Calculated properties

crystal; symmetry; functional; remark; result
Ti2VO4; P-1; r²SCAN+U; -; "shear modulus 37 GPa; Young's modulus 103 GPa"
Y4AsTe3; Cmmm; r²SCAN+rVV10; -; "elongation of the equilibrium shape 1.02; flatness of the equilibrium shape 1.02; share of the equilibrium shape on its main form of face 67 %; mean surface energy of the equilibrium shape 0.654 J/m²; formation energy of a 5 nm particle -1.496 eV per atom; sphericity of the equilibrium shape 0.81"
Sr2Ag2Al(110) surface; Immm; r²SCAN; -; surface energy 0.6 J/m2
Ba3Cr4Sb(PO4)8; P1; r²SCAN+U; the magnetic order is undecided; "largest atomic moment 2.31 μB; magnetisation 0.17 T; lead of parallel spins over the best other order 0.0 meV per magnetic atom"